Task: estimate the r2SCAN+rVV10 result for EtSH adsorbed on bare C54-TiSi2(001) (associative (non-dissociative) adsorption at 0.64 nm⁻²) (remark: the thin slab distorts; the surface is metastable, as it has a lower form).
Answer: shortest bond from adsorbate S to surface Ti 2.56 Å and largest change in S-C bond length on adsorption 0.014 Å

Task: estimate the rev-vdW-DF2 result for MeSH adsorbed on bare TiN(100) (associative (non-dissociative) adsorption at 0.86 nm⁻²).
Answer: shortest bond from adsorbate S to surface Ti 2.66 Å